Simulation summary

Pd8As2P (space group C2/m); r²SCAN; shortest interatomic distance d_min 2.392 Å